crystal  theory  remark  effective work function [eV]
crystalline HfWN2/ZrO2  r2SCAN meta-GGA  a learned potential made the glass; this method failed its lab check  4.290
TiZn/ZrO2  r2SCAN meta-GGA  a learned potential made the glass; this method failed a lab check: effective work function on HfO₂  3.856
largely disordered Zr3La/HfO2, with 7 O/nm² at the interface  r2SCAN meta-GGA  a learned potential made the glass; this method failed its lab check  3.412
crystalline TiN/ZrO2  r2SCAN meta-GGA  a learned potential made the glass; this method failed its lab check  3.475
crystalline Mo3ZrN4/ZrO2, with 4.5 O/nm² at the interface  r2SCAN meta-GGA  a learned potential made the glass; this method failed its lab check  4.815
crystalline W3ZrC4/HfO2, with 2 O/nm² at the interface  r2SCAN meta-GGA  a learned potential made the glass; this method failed its lab check  4.880
Ir3Hf on amorphous ZrO2  r2SCAN meta-GGA  a learned potential made the glass; this method failed a lab check: effective work function on HfO₂  4.437
largely disordered RuSc/ZrO2, with 4.5 O/nm² at the interface  r2SCAN meta-GGA  a learned potential made the glass; this method failed its lab check  3.522